thermal ALD of Ru on Ru(10-15) from Ru(CH2CHCHCH2)(PhEt), then O2, doses: 10 Pa for 2 s then 100 Pa for 10 s, with 5 s purges, PhEt: ethylbenzene by a mean-field microkinetic model on r2SCAN+rVV10//rev-vdW-DF2 (worse than guessing on published processes) (remark: this model missed its lab check; every site acts as a step edge in the model; the precursor already loosens a ligand as it lands; the model has no sink for the precursor's carbon, so any that stays limits growth; saturation is unsure, as dense layers rebuild the surface) => lower bound of the atomic layer deposition temperature window, scanned over 50–400 °C 200 °C
thermal ALD of Rh on Rh(111) from Rh(Me-amd)(CO)2, then NH3, then H2, doses: 10 Pa for 2 s then 100 Pa for 10 s then 100 Pa for 10 s, with 5 s purges, Me-amd: N,N'-dimethylacetamidinate by a mean-field microkinetic model on RPBE//rev-vdW-DF2 (worse than guessing on published processes) (remark: this model missed its lab check; the model has no sink for the precursor's carbon, so any that stays limits growth; near this end, may be a numerical spike; near this end, growth that counts as self-limited may still rise with the dose) => lower bound of the atomic layer deposition temperature window, scanned over 50–400 °C 150 °C
Mo growth on Mo(110) by thermal ALD with Mo(C5H5)(CO)2(NO) as the precursor and O2 followed by NH3 as co-reactants, doses: 10 Pa for 2 s then 100 Pa for 10 s then 100 Pa for 10 s, with 5 s purges by a mean-field microkinetic model on RPBE//rev-vdW-DF2 (worse than guessing on published processes) (remark: this model missed its lab check; the model has no sink for the precursor's carbon, so any that stays limits growth; saturation is unsure, as dense layers rebuild the surface; near this end, the cycles swing, perhaps falsely, and their mean is taken) => lower bound of the atomic layer deposition temperature window, scanned over 50–400 °C 375 °C